B3LYP-D4/C-PCM run on the second intermediate in the aqueous cleavage of the Si-O bond of SiF3-OZr(OH)3 (a cluster model of a silicate of Zr) by water (helped by H3PO4), 3 further explicit waters, etchant at 1 mol/L, associative path; at this point: adduct finished: Si(central)–O(leaving) bond length = 1.723 Å
B3LYP-D4/C-PCM run on second intermediate in the aqueous cleavage of the Si-O bond of SiF-O at a corner of the prism Si6O9, on the edge between its two triangles, whose other corners bear H (a cluster model of SiO2) by F⁻, 3 further explicit waters, etchant at 1 mol/L, associative path; at this point: adduct finished: Si(central)–O(leaving) bond length = 1.727 Å